{"formula": "IrTeO6", "sg": "R-3", "xc": "r2SCAN", "maximum local magnetic moment [μ_B]": 0.92, "volume magnetization μ0M [T]": 0.00, "energy of the lowest non-ferromagnetic order relative to the ferromagnetic state [meV per magnetic atom]": -74}
{"formula": "CaFeN2 (calcium iron nitride)", "sg": "P21/c", "xc": "r2SCAN", "maximum local magnetic moment [μ_B]": 1.56, "volume magnetization μ0M [T]": 0.00, "unsigned degree of spin polarisation at EF [%]": 0.00, "energy of the lowest non-ferromagnetic order relative to the ferromagnetic state [meV per magnetic atom]": -143.1}